Crystal & Symmetry & System & Method & Result & observed \\
\hline
Mo4N3 & No. 44 & - & r2SCAN & shear elastic modulus 185 GPa; Young's modulus 473 GPa & - \\
rock-salt lithium hydride & - & - & r2SCAN & volumetric mass density 0.82 g/cc; energy above the convex hull of competing phases -126 meV per atom; atomisation energy per atom 2.42 eV/atom & density 0.77 g/cm³ (rock salt, X-ray density), cohesive energy 467.56 kJ/mol (298.15 K, atomisation enthalpy at 298 K) \\
Sc3Ni2Zn3 (114) & No. 63 & non-spin-polarized & r2SCAN & work function Φ 3.94 eV & - \\
SrBe3O4 & No. 190 & - & HSE06 & theoretical E_gap 5.73 eV & - \\
VRuBe4 & F-43m & - & r2SCAN & shear elastic modulus 175 GPa; Young's modulus 406 GPa & - \\
Sr(OH)2 & Pnma & (100) surface & r2SCAN & specific surface energy 0.32 J/m2 & - \\
Mn2FeB2 & No. 127 & - & r2SCAN & atomic volume 8.9 Å³ per atom & - \\
MgFeGe2O6 & No. 15 & - & r2SCAN+U & atomic volume 11.2 Å³ per atom & - \\